DFT results

[SG4] tetragonal SnIn3Pd12 (space group P4/mmm), Pb on the In site (site 1 of 2), 1 in every 6 substituted: electronic density of states near the Fermi level (within about 0.4 eV) = 0.699 states/eV per atom
[hybrid DFT (HSE06)] hexagonal Sn2IrZr6 (space group P-62m), Pb on the Sn site, 1 in every 6 substituted: electronic density of states near the Fermi level (within about 0.4 eV) = 0.725 states/eV per atom
[TASK] Zn2Ga3Al6 (space group R-3m), neutral Ga-on-Zn antisite, 44-atom cell: electronic density of states near the Fermi level (within about 0.4 eV) = 0.302 states/eV per atom
[hybrid DFT (HSE06)] trigonal AlNiSc (space group P31m), Ge on the Al site, 1 in every 9 substituted: electronic density of states near the Fermi level (within about 0.4 eV) = 0.499 states/eV per atom